## AlHfVO6 in P312
r²SCAN results
density: 6.43 g/cm³
energy above competing phases: 244 meV/atom
cohesive energy: 6.45 eV/atom

## LiAlCl₄ (lithium tetrachloroaluminate) in I-4
r²SCAN results
density: 1.81 g/cm³
energy above competing phases: -30 meV/atom
cohesive energy: 3.63 eV/atom

## VO in C2/m
r2SCAN+U results
density: 5.55 g/cm³
energy above competing phases: 25 meV/atom
measured: VO (Fm-3m): density 5.76 g/cm³ (288 to 298 K)

## RbMgScF₆ in Imma, ISPIN = 1
r2SCAN+rVV10 results
density: 3.13 g/cm³
cohesive energy: 5.23 eV/atom

## NaFe₂O₅ in Cmcm
r²SCAN results
density: 4.29 g/cm³
energy above competing phases: 43 meV/atom
cohesive energy: 4.50 eV/atom

## TiMo₃Sn₂ in P3m1
r²SCAN results
density: 7.42 g/cm³
energy above competing phases: 51 meV/atom
cohesive energy: 4.76 eV/atom
states at Fermi level: 0.38 per eV per atom

## MnInSi in Pnma
r²SCAN results
density: 6.17 g/cm³
energy above competing phases: 256 meV/atom
cohesive energy: 3.40 eV/atom
states at Fermi level: 0.43 per eV per atom

## AcAgO₂ in R-3m
r²SCAN results
density: 7.18 g/cm³
energy above competing phases: 47 meV/atom
cohesive energy: 5.34 eV/atom

## Ag₂₄Au₅ in I-43m
r²SCAN results
density: 11.58 g/cm³
energy above competing phases: 90 meV/atom
cohesive energy: 2.91 eV/atom
states at Fermi level: 0.25 per eV per atom

## AgSiTe₂ in Pc
r2SCAN+rVV10 results
density: 5.53 g/cm³
energy above competing phases: 9 meV/atom
cohesive energy: 3.33 eV/atom

## Ta₅Ni₆Sn₆ in Cm
r²SCAN results
density: 10.50 g/cm³
energy above competing phases: 11 meV/atom
cohesive energy: 5.36 eV/atom
states at Fermi level: 0.29 per eV per atom

## Ba₃Cu₃Ge₂₀ in Pm-3n
r²SCAN results
density: 5.72 g/cm³
energy above competing phases: 64 meV/atom
cohesive energy: 3.85 eV/atom
states at Fermi level: 0.36 per eV per atom

## HfMoRu in P2₁/m
r²SCAN results
density: 12.64 g/cm³
energy above competing phases: 46 meV/atom
cohesive energy: 6.63 eV/atom
states at Fermi level: 0.30 per eV per atom

## BiSbS in P3m1
r²SCAN results
density: 6.73 g/cm³
energy above competing phases: 27 meV/atom
cohesive energy: 2.81 eV/atom
states at Fermi level: 0.05 per eV per atom

## Ti₂O₃ (titanium(III) oxide) in Pbcn
r2SCAN+U results
density: 4.57 g/cm³
energy above competing phases: 18 meV/atom
measured: Ti2O3 (hexagonal, R-3c): density 4.6 g/cm³ (theoretical density)

## Co₄CuC₄ in P-3m1
r²SCAN results
density: 6.40 g/cm³
energy above competing phases: 38 meV/atom
cohesive energy: 5.88 eV/atom
states at Fermi level: 0.35 per eV per atom